{"compound": "HfO2 (polar orthorhombic Pca2₁) doped with Pr on 18.8% of the cation sublattice and charge-balanced by vacancies on 4.69% of O sites", "system": "zero pressure, one Hf26Pr6O61 SQS", "method": "GGA-PBEsol", "remark": "not checked against measurements; the polar phase is strongly distorted", "one third of the trace of the optical dielectric tensor": 4.99}
{"compound": "reaction MoH2(cyclo[CCHCHCHCH])(Cp)* → MoH2(Cp)* + cyclo[CCHCHCHCH]* on Si-terminated hexagonal MoSi2(10-11)", "method": "rev-vdW-DF2", "remark": "this method missed its lab check", "activation barrier relative to the adsorbed reactant [eV]": 0.29}
{"compound": "(101) surface of α-cristobalite SiO2 with OCH3 at a coverage of 4.9 nm⁻²", "system": "C atom (in CH3; bonded to 3 H, and to C of the surface) of reacted AlMe3 (split into C2H6Al (on O) and C2H6 (with CH3 from the slab, with no bond to the surface)), 0.61 nm⁻² coverage", "method": "HSE06 ΔSCF on r²SCAN+rVV10 geometries", "remark": "its lab check passed, but had no case like this; other products may be lower", "binding energy E_b of the carbon 1s level with respect to the vacuum level of the surface without adsorbates (calibrated to one measured line) [eV]": 289.15}
{"compound": "reaction Ni(iPr-amd)2(g) + Al(CH3)3(g) → NiAl(s) + 2 CH3CH(CH3)NC(CH3)NC(CH3)CH3(g) + 3/2 C2H4(g) + 5/2 H2(g)", "system": "iPr-amd: N,N'-diisopropylacetamidinate", "method": "ωB97M(2) with measured sublimation enthalpies and rev-vdW-DF2's formation energy of the solid", "remark": "the same calculation in ωB97M-V missed its lab check", "ΔH_298K for the reaction [eV]": 1.15}
{"compound": "B diffusion along the coincidence interface between Rh (111) and the Al-terminated (0001) face of α-Al2O3", "system": "3:1 coincidence cell, rotation angle 30°, Al2O3 strained by -2.2% and -2.2%", "method": "r²SCAN", "remark": "this method missed its lab check; an idealized interface; the cell's two interfaces act on each other across the thin layer", "ΔE_sub of B relative to the most stable B state there [eV]": 0.82, "ΔE(B_i) relative to the most stable B state there [eV]": 0.00}
{"compound": "amorphous In-Ga-Zn oxide (In:Ga:Zn = 3:1:1)", "system": "O atom (bonded to 2 In and 2 Zn at 1.94 to 2.40 Å), defect-free, quenched sample 8", "method": "LAK on r²SCAN geometries", "remark": "such values missed their lab check; a learned potential made the glass", "oxygen-17 quadrupolar coupling C_Q [MHz]": 2.71}
{"compound": "amorphous indium zinc oxide with an atomic In:Zn ratio of 1:3", "system": "O atom (bonded to 2 In and 2 Zn; 2.50 Å from the defect) at an O vacancy holding two H (charge +2; as one H on metal and a hydroxyl; the missing O was bonded to 3 In and 1 Zn; nearest metals Zn at 1.7 Å, In at 2.0 Å, In at 2.6 Å, In at 3.0 Å and In at 3.6 Å)", "method": "HSE06 on r²SCAN geometries", "remark": "such values missed their lab check; a learned potential made the glass", "oxygen-17 quadrupolar coupling C_Q [MHz]": -2.75}
{"compound": "reaction Zr(CH3)2Cp2* + H* → Zr(CH3)Cp2* + CH4* on Si-terminated ZrSi2(021) (axes c < a < b)", "method": "RPBE//rev-vdW-DF2", "E_TS − E_IS, with the reactants adsorbed separately as the initial state [eV]": 1.60}
{"compound": "clean h-La2O3(0001) surface", "system": "surface O atom (bonded to 4 La; 0.9 Å below the adsorbate-free surface's top heavy atom) beside reacted SiMe3Cl (split into C3H9Si (on O) and Cl (on La)), 0.83 nm⁻² coverage", "method": "PBEsol ΔSCF on r²SCAN+rVV10 geometries", "remark": "its lab check passed, but had no case like this; other products may be lower; a little less sure, as it converged slowly", "binding energy E_b of the oxygen 1s level with respect to the vacuum level of the surface without adsorbates (calibrated to one measured line) [eV]": 533.33}
{"compound": "HfZrO4", "space_group": "Pc", "system": "Rh at the Hf position, μ_tot(q = 0) = 1 μB, μ_tot(q = -1) = 0 μB", "method": "DD-r²SCAN", "remark": "the host also self-traps holes; such values missed their lab check", "vertical transition energy for radiative hole capture, initial charge state -1 [eV]": 1.35, "Franck-Condon photoionization energy for hole release from charge 0 [eV]": 3.20}
{"compound": "product complex of the gas-phase protolysis RhCp(CO)2 + HBr → RhBr(CO)2 + CpH", "system": "total electron spin 0", "method": "r²SCAN-D4//ωB97X-D3(BJ)", "remark": "not checked against measurements", "enthalpy minus the summed enthalpies of the isolated reactants, all at 298 K [kJ/mol]": -37.8}
{"compound": "sapphire (Al2O3)", "system": "defect pair of N at the O position and N at the O position, charge +1, C1 symmetry, local vibrational mode: the only one, mainly a stretch of N-N", "method": "r²SCAN", "remark": "its lab check passed, but had no case like this", "harmonic wavenumber ν̃ [1/cm]": 966, "harmonic vibrational wavenumber after double ¹⁴N → ¹⁵N substitution of the defect's two N atoms [1/cm]": 935}
{"compound": "gaseous CrO2(OH)(OiPr)", "system": "name: hydroxo(isopropoxo)dioxochromium", "method": "ωB97M-V//ωB97X-D3(BJ)", "Cr 3d contribution to the orbital occupied by the extra electron at the optimized anion geometry [%]": 65, "O 2p contribution to the orbital occupied by the extra electron at the optimized anion geometry [%]": 26, "excess-electron orbital weight outside the occupied free-atom shells (relaxed anion) [%]": 6, "excess-electron orbital RMS radius (optimised anion) [Å]": 1.2}
{"compound": "P on Si's site with added H near the interface of SiO2 on Si(001)", "system": "7.8 Å into the Si from interface 1", "method": "TASK", "remark": "one site in one model; the passivant doesn't stay bonded at the defect; the same calculation in HSE06 missed its lab check", "Fermi energy relative to the Si VBM at which charge states +2 and 0 are equally stable [eV]": 0.06}
{"compound": "an N dangling bond (backed by three Ga) with added F near the interface of SiO2 on the polar faces of Al0.25Ga0.75N", "system": "1.1 Å into the Al0.25Ga0.75N from interface 2, the N face, (000-1), of Al0.25Ga0.75N against SiO2", "method": "HISS", "remark": "one site in one model; a lower structure may be missing; the passivant doesn't stay bonded at the defect; the defect moves or rebonds away from this site; the same calculation in HSE06 missed its lab check", "E(-1/-2) − E_V, with E_V of Al0.25Ga0.75N [eV]": 2.89}
{"compound": "Ge4Se3S", "space_group": "P-1", "system": "Ru in an interstitial position, chemically ordered alloy", "method": "HSE", "remark": "a lower state may be missing; a charge may not be stable; this method missed its lab check on levels", "ZPL position for electron capture by a center of charge +1 [eV]": 0.81, "lattice reorganization energy λ (e⁻ capture, initial q = +1) [eV]": 0.28, "avg. phonon energy (e⁻ capture at q = +1) [meV]": 22, "lower bound on the HR factor for electron capture at charge +1": 12.8, "classical energy barrier to non-radiative electron capture by the defect in charge state +1 [eV]": 0.26, "peak emission energy E_em for electron capture at charge +1 (if radiative) [eV]": 0.54}